Calculations on Cd2Zn2TeS3 (space group Cm) with PET-MAD-S 1.6+D3(BJ) (machine-learned potential) yield a K0 of 59 GPa.
Calculations on SrTeH6 (space group C2/m) with SevenNet-0 (machine-learned potential) yield a K0 of 28 GPa.